{"formula": "h-boron nitride", "case": "oxygen substitutional on nitrogen next to a hydrogen interstitial defect, at the measured lattice, charge +1, spin 1/2, about Cs symmetry, nucleus: H with 1 B at 1.35 Å, part of the defect and with the most spin", "xc": "DFT-HSE06", "¹H isotropic hyperfine coupling constant [MHz]": 748, "T(¹H) (A∥ = A_iso + 2T) [MHz]": 13.3, "spin density integrated over the atom's Voronoi cell [electrons]": 0.345, "site-projected net spin of s character (PAW sphere) [electrons]": 0.197, "integrated p spin density inside the atomic PAW sphere [electrons]": 0.006}
{"formula": "theta-aluminum(III) oxide", "case": "hydrogen interstitial defect next to a hydrogen interstitial defect, charge +1, spin 1/2, about C1 symmetry, nucleus: H with 1 O at 1.55 Å, part of the defect and with the most spin", "xc": "DD-PBE0 on HSE06 geometries", "remark": "this charge is never the stable one", "¹H isotropic hyperfine coupling constant [MHz]": 1007, "T(¹H) (A∥ = A_iso + 2T) [MHz]": 7.62, "spin density integrated over the atom's Voronoi cell [electrons]": 0.561}
{"formula": "A-lanthanum sesquioxide", "case": "nitrogen substitutional on oxygen next to a hydrogen interstitial defect, charge +1, spin 1/2, on the O site with 6 La at a mean 2.73 Å, about C1 symmetry, nucleus: H with 1 N at 1.03 Å and 3 La at 2.47 to 2.52 Å, part of the defect, 1.03 Å from the atom with the most spin", "xc": "PBEsol on HSE06 geometries", "remark": "this charge is never the stable one; another electronic state than HSE06's", "¹H isotropic hyperfine coupling constant [MHz]": -32.3, "T(¹H) (A∥ = A_iso + 2T) [MHz]": 20.6, "spin density integrated over the atom's Voronoi cell [electrons]": 0.047}
{"formula": "ordered Hf0.5Zr0.5O2", "sg": "Pc", "case": "aluminum substitutional on hafnium next to a hydrogen interstitial defect, polar orthorhombic phase, Hf and Zr in alternate (001) planes, charge +1, spin 1/2, about C1 symmetry, nucleus: H with 1 O at 0.98 Å and 1 Zr at 2.45 Å, part of the defect, 3.08 Å from the atom with the most spin", "xc": "r2SCAN on HSE06 geometries", "remark": "a lower, rearranged state exists", "¹H isotropic hyperfine coupling constant [MHz]": 0.20, "T(¹H) (A∥ = A_iso + 2T) [MHz]": 4.78, "spin density integrated over the atom's Voronoi cell [electrons]": 0.005}
{"formula": "monoclinic HfO2", "sg": "P21/c", "case": "Y on Hf's site next to interstitial H, charge +1, spin 1/2, about C1 symmetry, nucleus: H with 1 O at 0.98 Å and 1 Hf at 2.35 Å, part of the defect, 2.82 Å from the atom with the most spin", "xc": "DFT-HSE06", "¹H isotropic hyperfine coupling constant [MHz]": -0.53, "T(¹H) (A∥ = A_iso + 2T) [MHz]": 2.87, "spin density integrated over the atom's Voronoi cell [electrons]": -0.001}
{"formula": "wurtzite GaN", "sg": "P63mc", "case": "Ca on Ga's site next to interstitial H, charge +1, spin 1/2, about C1 symmetry, nucleus: H with 1 N at 1.02 Å, part of the defect, 4.76 Å from the atom with the most spin", "xc": "DFT-HSE06", "¹H isotropic hyperfine coupling constant [MHz]": 0.34, "T(¹H) (A∥ = A_iso + 2T) [MHz]": 0.67, "spin density integrated over the atom's Voronoi cell [electrons]": 0.000}
{"formula": "zircon-type hafnium(IV) silicate", "case": "lanthanum substitutional on hafnium next to a hydrogen interstitial defect, charge +2, spin 1, about C1 symmetry, nucleus: H with 1 O at 0.99 Å and 1 La at 2.65 Å, part of the defect, 6.68 Å from the atom with the most spin", "xc": "DD-PBE0 on HSE06 geometries", "remark": "the defect's images may have set the spin's place", "¹H isotropic hyperfine coupling constant [MHz]": -0.02, "T(¹H) (A∥ = A_iso + 2T) [MHz]": 0.17, "spin density integrated over the atom's Voronoi cell [electrons]": 0.000}
{"formula": "alpha-germanium", "case": "lattice vacancy next to a hydrogen interstitial defect, at the measured lattice, charge -2, spin 1/2, about Cs symmetry, nucleus: H with 1 Ge at 1.55 Å, part of the defect, 2.64 Å from the atom with the most spin", "xc": "PBEsol on HSE06 geometries", "remark": "probably depends on the cell's size; sensitive to the k-mesh", "¹H isotropic hyperfine coupling constant [MHz]": -0.77, "T(¹H) (A∥ = A_iso + 2T) [MHz]": -1.03, "spin density integrated over the atom's Voronoi cell [electrons]": 0.018}
{"formula": "periclase (magnesium monoxide)", "case": "nitrogen substitutional on oxygen next to a hydrogen interstitial defect, charge +1, spin 1/2, about Cs symmetry, nucleus: H with 1 N at 1.02 Å and 3 Mg at 1.89 to 1.94 Å, part of the defect, 1.02 Å from the atom with the most spin", "xc": "PBEsol on HSE06 geometries", "¹H isotropic hyperfine coupling constant [MHz]": -27.2, "T(¹H) (A∥ = A_iso + 2T) [MHz]": 17.5, "spin density integrated over the atom's Voronoi cell [electrons]": 0.033}
{"formula": "rutile titanium(IV) oxide", "sg": "P42/mnm", "case": "aluminum substitutional on titanium next to a hydrogen interstitial defect, charge +1, spin 1/2, about C1 symmetry, nucleus: H with 1 O at 0.98 Å, part of the defect, 2.89 Å from the atom with the most spin", "xc": "DD-PBE0 on HSE06 geometries", "¹H isotropic hyperfine coupling constant [MHz]": 0.27, "T(¹H) (A∥ = A_iso + 2T) [MHz]": 2.47, "spin density integrated over the atom's Voronoi cell [electrons]": 0.000}